Calculations on LiGeP (space group R3m) with PBEsol yield a minimum optical phonon frequency ω$_{min}$ at the Γ point (imaginary modes negative) of 167.5 cm^-1.
With SevenNet-0 (machine-learned potential), we obtain for In$_4$ZnP$_4$Te (space group R3m) a minimum optical phonon frequency ω$_{min}$ at the Γ point (imaginary modes negative) of 33.65 cm^-1.